Calculated properties

Ti2SiGe3 [C2] by PBEsol → minimum interatomic distance 2.587 Å
(110) Al1 Cu1 Ru1 surface [F4̄3m], 6.0 Å thick film by PBEsol → WF 4.51 eV
(112̄0) Bi1 Lu2 P1 surface [R3̄m], 6.0 Å thick film by MACE-MPA-0 (machine-learned potential) → surface energy γ 1.03 J/m2
Al3GaSb4 [P-43m] by PET-OMat-S (machine-learned potential) → atomic volume 30.2 Å³ per atom
Ge1 Ir1 La1 [I4₁md], substitutional Cd impurity at the Ir site (Cd_{Ir}), 1 out of 10 by r2SCAN → electronic DOS in a window of about ±0.4 eV centered on the Fermi energy 0.612 states/eV per atom
(001) α-trititanium pentaoxide surface, 5.0 Å thick film by PBEsol → ionization potential (IP) 4.74 eV
MgCdZnO3 [P21] by HSE06@PBE → computed maximum bandgap in the neighbourhood of the Fermi energy 2.438 eV, computed energy gap between occupied and unoccupied states 2.438 eV
iron monoboride (FeB) [Cmcm], (001) surface plane, 5.9 Å thick film by PBEsol → magnetic moment 0.74 μB per atom